Simulation summary

Y2In3Si2 in C2/m / DFT-r2SCAN / V/N: 22.3 Å³ per atom
Co6Mn5Ti in No. 71 / DFT-r2SCAN / number of 3d electrons per titanium atom in filled states: 3.0 / Ti 3d-band center vs. EF (occupied states): -2.31 eV / number of 3d electrons per manganese atom in filled states: 5.8 / Mn 3d-band center vs. EF (occupied states): -2.09 eV / number of 3d electrons per cobalt atom in filled states: 7.9 / Co 3d-band center vs. EF (occupied states): -1.84 eV
beta-CrPO4 in Cmcm / DFT-HSE06 / calculated minimum direct band gap: 4.39 eV
CrF5 in No. 4 / r²SCAN+U+rVV10 / hull distance: 0.0 meV/atom / calculated density: 3.20 g/cc
ThTiPt4Al2 in R-3m / DFT-r2SCAN / Th 6d contribution to N(EF) in states per eV per Th atom: 0.38 / Th 5f contribution to N(EF) in states per eV per Th atom: 0.12 / Ti 3d contribution to N(EF) in states per eV per Ti atom: 0.51 / Pt 5d contribution to N(EF) in states per eV per Pt atom: 0.22 / Al 3p contribution to N(EF) in states per eV per Al atom: 0.22
Pd3NaGe2 in No. 74 / DFT-r2SCAN / number of 4d electrons per palladium atom in filled states: 9.4 / Pd 4d-band center vs. EF (occupied states): -3.38 eV / number of 4s electrons per germanium atom in filled states: 1.4 / Ge 4s-band center vs. EF (occupied states): -9.48 eV / number of 4p electrons per germanium atom in filled states: 2.9 / Ge 4p-band center vs. EF (occupied states): -3.82 eV
AuCaSi in No. 62 / DFT-r2SCAN / real part of the dielectric function at 633 nm: 6.1 / imaginary part of the relative permittivity at 633 nm: 12
Mn5(HAsO4)2(AsO4)2·4H2O in C2/c / r²SCAN+U / hole effective mass at 17° from the a axis: 46 m0